At the r2SCAN+rVV10 level, MnFeS2 (P-4m2) shows an incompressibility of 29 GPa.
At the r2SCAN level, Pb1 Pd2 Tm2 (P4/mbm) shows an incompressibility of 96 GPa.
At the r2SCAN level, La2 O6 Pd1 Zn1 (P2$_{1}$/c) shows an incompressibility of 160 GPa.
According to r2SCAN, In2 Rh1 Sm1 (Cmcm) has an incompressibility of 93 GPa.
According to r2SCAN, Mn1 S2 Se2 V2 (C2/m) has an incompressibility of 72 GPa.
According to r2SCAN, Al1 Ca4 Zn3 (R$\bar{3}$m) has an incompressibility of 37 GPa.
At the r2SCAN level, Cr9 W4 (R$\bar{3}$m) shows an incompressibility of 265 GPa.
According to r2SCAN, Y8Ge3PSe4 (R-3m) has an incompressibility of 75 GPa.